1. tetragonal mercury zinc telluride (Hg2Zn3Te5) [I-4m2, tetragonal], (001) biaxial strain, ε = +3%: Stillinger-Weber (force field) volume 31 Å³ per atom
2. tetragonal Hf-Zr-Rh compound Hf5ZrRh4 [P4/mmm, tetragonal]: PET-OMat-S (machine-learned potential) volume 18 Å³ per atom